Calculated properties

copper (Cu) in Fm-3m, no. 225, isolated 0.76 nm thick (110) slab, 6 atomic layers thick, top surface covered by an ordered hydrogen overlayer at 5.5 atoms nm⁻² by RPBE on rescaled r2SCAN geometries (remark: this method missed its lab check on elements' work functions) => work function Φ averaged over both faces 4.49 eV
initially unpassivated nickel (111) surface with sulfur adsorbed to an areal density of 14.4 atoms/nm², 0.62 nm^2 surface supercell by rev-vdW-DF2//r2SCAN+rVV10 (remark: a rebuilt layer, which a real surface needn't reach; its electronic state is in doubt; r2SCAN+rVV10 missed its lab check on level shifts) => work function Φ 5.39 eV, work function change relative to the unmodified surface 0.05 eV
H adsorbed on clean RuAl(110), coverage 23.9 nm⁻², 1.00 nm^2 surface supercell by r2SCAN+rVV10 (remark: r2SCAN+rVV10's magnetism here may be an artefact; this method missed its lab check on level shifts) => work function Φ 4.73 eV, work function change relative to the unmodified surface -0.10 eV
bare Mo(110), inhibitor layer of pyrrole (bound by pyrrole → C4H4N* + ½ H2), 1.54 nm² cell, 0.7 molecules per nm² by r2SCAN+rVV10 => work function Φ 4.16 eV
an adlayer of SiCl on Si-terminated tetragonal WSi2(112), 1.24 nm² cell by rev-vdW-DF2 (remark: the surface itself rearranges; may be far too high, as forms that rebuild the surface were set aside) => work function at a coverage of 4.8 per nm² 5.41 eV, Bader net charge per adsorbed species (mean) at 4.8/nm² -0.04 e
pseudomorphic Pt film on the bare cubic TaN(100) surface, 3 ML by r2SCAN+rVV10 (remark: includes a change of the substrate itself; a soft, vacancy-free slab, unlike the real crystal; the slab's layers can slide, which moves energies by 0.2 eV) => work function Φ 5.46 eV, nearest-neighbor distance from the first layer to substrate Ta 2.37 Å, Bader charge per atom in the first layer -0.34 e, abs(μ_spin) per atom (Hirshfeld, top layer) 0.00 μB, first moment of the top layer's d-projected DOS relative to EF -2.01 eV
Re grown pseudomorphically on the clean TaC(100) surface, film thickness 1 ML by r2SCAN+rVV10 => work function Φ 4.22 eV, nearest-neighbor distance from the first layer to substrate C 1.92 Å, Bader charge per atom in the first layer -0.11 e, abs(μ_spin) per atom (Hirshfeld, top layer) 0.00 μB, first moment of the top layer's d-projected DOS relative to EF -0.48 eV
adatom on Pt(111), 1.67 nm^2 surface supercell by r2SCAN+rVV10 (remark: r2SCAN+rVV10's magnetism here may be an artefact) => work function Φ 5.66 eV
layer of C adatoms on the (110) surface of CoSi2 with mixed Co-Si termination, cell cross-section 1.21 nm^2 by rev-vdW-DF2 (remark: the surface itself rearranges; lies above a mixture of thinner and denser layers in rev-vdW-DF2) => work function at a coverage of 4.9 per nm² 5.08 eV, Bader net charge per adsorbed species (mean) at 4.9/nm² -1.99 e
an adlayer of C6H6 on Ru(10-11), 0.93 nm² cell by rev-vdW-DF2 => work function at a coverage of 1.1 per nm² 4.23 eV, Bader net charge per adsorbed species (mean) at 1.1/nm² -0.53 e, work function at a coverage of 2.2 per nm² 3.78 eV, Bader net charge per adsorbed species (mean) at 2.2/nm² -0.55 e, work function at a coverage of 3.2 per nm² 3.55 eV, Bader net charge per adsorbed species (mean) at 3.2/nm² -0.57 e
one Ni atom on suspended graphene with a tetravacancy of one C and its three nearest neighbours, mono-H-terminated at all 6 rim atoms, as-landed position, N_sheet = 74 with PBC by r2SCAN+rVV10 => E_vac − EF on the atom's side 4.24 eV
AlCl on NiAl(110) with mixed Al/Ni termination, cell cross-section 0.94 nm^2 by rev-vdW-DF2 (remark: lies above a mixture of thinner and denser layers in rev-vdW-DF2) => work function at a coverage of 3.2 per nm² 5.57 eV, Bader net charge per adsorbed species (mean) at 3.2/nm² 0.75 e, work function at a coverage of 4.3 per nm² 5.69 eV, Bader net charge per adsorbed species (mean) at 4.3/nm² 0.79 e, work function at a coverage of 5.3 per nm² 4.72 eV, Bader net charge per adsorbed species (mean) at 5.3/nm² 0.82 e
TiN in Fm-3m, free-standing 0.64 nm thick (100) film, 3 atomic layers, with 5.6 H atoms/nm² adsorbed in an ordered layer on the top face by RPBE on rescaled r2SCAN geometries (remark: this method missed its lab check on elements' work functions) => work function Φ averaged over both faces 3.99 eV
IrAl in Pm-3m, free-standing 1.85 nm diameter [100] nanowire, 60 atoms per repeat, as Al30Ir30 by DFT-r2SCAN (remark: this method missed its lab check on elements' work functions) => work function 4.38 eV
adlayer of Me-amd on Si-terminated IrSi(011) (axes b < a < c), 1.57 nm² cell, Me-amd: N,N'-dimethylacetamidinate by rev-vdW-DF2 => work function at a coverage of 0.6 per nm² 3.83 eV, Bader net charge per adsorbed species (mean) at 0.6/nm² -0.83 e, work function at a coverage of 1.3 per nm² 3.08 eV, Bader net charge per adsorbed species (mean) at 1.3/nm² -0.86 e, work function at a coverage of 1.9 per nm² 2.58 eV, Bader net charge per adsorbed species (mean) at 1.9/nm² -0.89 e
cobalt monosilicide (CoSi) in P213, no. 198, isolated 1.1 nm thick (100) slab, 20 layers of atoms, each face ending in cobalt and silicon, cut 0.87 Å above the Co/Si layer beneath by RPBE on rescaled r2SCAN geometries (remark: this method missed its lab check on elements' work functions) => work function 4.43 eV
NiSi in Pnma, free-standing 0.17 nm thick (010) film, 1 atomic layer by DFT-r2SCAN (remark: this method missed its lab check on elements' work functions; as cut, the layer is separate chains rather than a bonded sheet; partly reconstructed from the ideal cut) => work function 4.87 eV
clean (110) surface of tungsten, full inhibitor layer of hexafluoroacetylacetone (enol) (bound by Hhfac → C5HO2F6* + ½ H2), A = 1.48 nm², θ = 2.0 molecules nm⁻² by r2SCAN+rVV10 => work function Φ 5.25 eV
Au in Fm-3m, free-standing 1.17 nm thick (110) film, 8 atomic layers by DFT-r2SCAN (remark: this method missed its lab check on elements' work functions) => work function 5.01 eV
Al(CH3) on CoAl(110) with mixed Al/Co termination, cell cross-section 0.91 nm^2 by rev-vdW-DF2 => work function at a coverage of 4.4 per nm² 4.38 eV, Bader net charge per adsorbed species (mean) at 4.4/nm² 0.93 e, work function at a coverage of 6.6 per nm² 4.23 eV, Bader net charge per adsorbed species (mean) at 6.6/nm² 0.94 e, work function at a coverage of 7.7 per nm² 4.14 eV, work function at a coverage of 8.8 per nm² 4.13 eV
layer of Br(ads) on N-terminated ε-TaN(10-11), cell cross-section 1.12 nm^2 by rev-vdW-DF2 => work function at a coverage of 0.9 per nm² 4.42 eV, Bader net charge per adsorbed species (mean) at 0.9/nm² -0.57 e, work function at a coverage of 1.8 per nm² 4.49 eV, Bader net charge per adsorbed species (mean) at 1.8/nm² -0.56 e, work function at a coverage of 3.6 per nm² 4.62 eV, Bader net charge per adsorbed species (mean) at 3.6/nm² -0.56 e
trimolybdenum silicide (Mo3Si) in Pm-3n, no. 223, isolated 0.43 nm thick (100) slab, 3-layer slab, Mo/Si-terminated on both sides by DFT-r2SCAN (remark: this method missed its lab check on elements' work functions; magnetic here, unlike the bulk, perhaps spuriously) => work function 4.64 eV
molybdenum phosphide (MoP) in P-6m2, no. 187, isolated 1.12 nm thick (10-10) slab, 8-atomic-layer slab, asymmetric termination, ordered Cl adsorption on the P-terminated top side at a coverage of 9.7 × 10¹⁴ atoms/cm² by DFT-r2SCAN (remark: this method missed its lab check on elements' work functions) => work function Φ averaged over both faces 4.58 eV
Si-terminated C54-TiSi2(111) with an adlayer of C6H6, cell cross-section 1.82 nm^2 by rev-vdW-DF2 => work function at a coverage of 0.6 per nm² 4.47 eV, Bader net charge per adsorbed species (mean) at 0.6/nm² 0.02 e, work function at a coverage of 1.1 per nm² 4.39 eV, Bader net charge per adsorbed species (mean) at 1.1/nm² 0.00 e, work function at a coverage of 1.7 per nm² 4.35 eV, Bader net charge per adsorbed species (mean) at 1.7/nm² -0.01 e
CH3O on Rh(211), cell cross-section 1.07 nm^2 by rev-vdW-DF2 (remark: the surface itself rearranges) => work function at a coverage of 10.3 per nm² 3.75 eV, Bader net charge per adsorbed species (mean) at 10.3/nm² -0.43 e
C6H6 overlayer on the Al-terminated (110) face of γ-TiAl, cell cross-section 1.37 nm^2 by rev-vdW-DF2 => work function at a coverage of 0.7 per nm² 4.04 eV, Bader net charge per adsorbed species (mean) at 0.7/nm² -0.04 e, work function at a coverage of 1.5 per nm² 3.92 eV, Bader net charge per adsorbed species (mean) at 1.5/nm² -0.05 e, work function at a coverage of 2.2 per nm² 3.87 eV, Bader net charge per adsorbed species (mean) at 2.2/nm² -0.05 e
an adlayer of atomic Ir on Ir(111), 1.03 nm² cell by rev-vdW-DF2 (remark: lies above a mixture of thinner and denser layers in rev-vdW-DF2) => work function at a coverage of 3.9 per nm² 5.09 eV, Bader net charge per adsorbed species (mean) at 3.9/nm² -0.10 e, work function at a coverage of 5.8 per nm² 5.23 eV, Bader net charge per adsorbed species (mean) at 5.8/nm² -0.06 e, work function at a coverage of 7.8 per nm² 5.41 eV, Bader net charge per adsorbed species (mean) at 7.8/nm² -0.05 e
coherently strained Mo film on clean Ta-terminated θ-TaN(0001), 2 ML by r2SCAN+rVV10 (remark: the slab's magnetism may be an artefact) => work function Φ 4.40 eV, nearest-neighbor distance from the first layer to substrate Ta 2.76 Å, Bader charge per atom in the first layer -0.08 e, abs(μ_spin) per atom (Hirshfeld, top layer) 0.00 μB, first moment of the top layer's d-projected DOS relative to EF -0.19 eV
Zn(0001) substrate with a pseudomorphic Al coating, film thickness 1 ML by r2SCAN+rVV10 => work function Φ 3.93 eV, nearest-neighbor distance from the first layer to substrate Zn 2.85 Å, abs(μ_spin) per atom (Hirshfeld, top layer) 0.00 μB
one Bi atom on substrate-free graphene with a complex of one C vacancy and 3 N substitutionals on its rim sites, as-landed position, N_sheet = 71 with PBC by r2SCAN+rVV10 => E_vac − EF on the atom's side 3.97 eV
one Mg atom on free-standing pristine monolayer 1H-TaS2, where it lands, in a periodic sheet of 48 atoms by rev-vdW-DF2 => E_vac − EF on the atom's side 5.07 eV
an adlayer of HfCp on Si-terminated HfSi(210) (axes b < c < a), 1.07 nm² cell by rev-vdW-DF2 => work function at a coverage of 4.7 per nm² 3.00 eV, Bader net charge per adsorbed species (mean) at 4.7/nm² 0.23 e